Computed values

substrate-free Hf₀.₅Zr₀.₅O₂ film 6 cation layers thick, cut parallel to the (101) plane of the tetragonal P42/nmc crystal, indexed on a 3.6 × 3.6 × 5.2 Å cell, Hf and Zr in alternate planes, bare, doped with 1 Mg for Hf and 1 O vacancy per 45 Å² cell, dopants in the outermost cation layer | LDA on r2SCAN+rVV10 geometries (remark: the same calculation in r2SCAN+rVV10 missed its lab check; the doped film is only metastable; includes the doped film's leaving its phase with the dopants in the middle) | magnesium segregation energy relative to the mid-slab position, negative values favorable -0.418 eV per Mg